| Compound | Symmetry | Functional | Volume per atom [Å³/atom] |
|---|---|---|---|
| tetragonal Cd2GeSiN4 | I-4 | r2SCAN+D3(BJ)-ATM | 12.3 |
| MgInF6 | Fm-3m | PET-MAD-S 1.6 (machine-learned potential) | 16.4 |